Simulation summary

Compound, Space group, System, Method, Result, observed
Zn5MgS6, #21, uniaxial [001] strain of -2%, M05, optical reflectance for 589 nm light 13.74 %; index of refraction at 589 nm 2.178; imaginary refractive index (589 nm) 0.000; index of refraction at 193 nm 3.045; imaginary refractive index (193 nm) 0.696, -
C2H6Cd, #14, -, rVV10, volume 10.5 A^3/atom, -
Ni3Au4, #8, -, optB88-vdW, calculated energy gap 0.00 eV, -
W6Mo, #12, -, MACE-MPA-0 (machine-learned potential), formation energy 0.00 eV/atom, -
In2Al3AsBi4, R3m, -, DFT (r2SCAN), K0 44 GPa, -
W3MoTe8, #44, (010)-plane biaxial strain: +1%, r²SCAN+rVV10, E(ε) − E(0) 2.429 meV atom⁻¹; mean biaxial stress (tension positive) 1.537 GPa, -
Ni8Co4Fe, #12, under 8 GPa, hybrid DFT (HSE06), DOS near EF (about ±0.4 eV) 0.335 states/eV per atom; spin polarization near the Fermi level -39.86 %; largest single-site spin moment (m_max) 3.269 μB, -
silver aluminum disulfide, #33, -, hybrid DFT (HSE06), cell parameter a 6.627 angstrom; lattice constant b 8.033 angstrom; c lattice constant 6.459 angstrom; density ρ 3.844 g/cm³; ⟨dNN⟩ 2.329 angstrom, "AgAlS2 (chalcopyrite, I-42d): density = 3.94 g/cm³"
Ga2PdCo2IrMn2, #115, under 2 GPa, DFT-LDA, magnetic moment per atom 1.11 μ_B/atom, -
Ga2CdSc2, #127, -, DFT-LDA, DOS near EF (about ±0.2 eV) 0.665 states/eV per atom, -
C2H10N2OS3W, #14, -, rVV10, effective mass of electrons 3.11 mₑ, -
PdCaPO6, #149, lattice fixed to that of BaPdPO6, DFT (r2SCAN), ⟨dNN⟩ 1.854 angstrom; Ca-site bond length averaged over the 6 nearest neighbours 2.632 angstrom, -